Simulation summary

DFT-PBEsol predicts that cubic Rb$_2$NaFeBr$_6$ (Fm$\bar{3}$m) (remark: not the ground state; doubtful) has a m$_h$* (harmonic average over directions) of 1.309 mₑ, an elastic constant C$_{11}$ of 36.99 GPa and an elastic constant C$_{12}$ of 11.15 GPa. GLLB-SC predicts that Tl2CdTiS4 (I-42m) has a m$_h$* (harmonic average over directions) of 0.832 mₑ. DFT (LDA) gives cubic LiNbRuGe (F$\bar{4}$3m) a m$_h$* (harmonic average over directions) of 0.585 mₑ, a G$_H$ of 86.54 GPa, an aggregate Young's modulus Y (VRH) of 225.9 GPa, an elastic constant C$_{11}$ of 261.6 GPa and an elastic constant C$_{12}$ of 158.8 GPa. rVV10 gives tetragonal CS$_2$ (P4$_2$/mnm) ((001) in-plane biaxial strain of +0.75%) (remark: doubtful) a m$_h$* (harmonic average over directions) of 1.097 mₑ.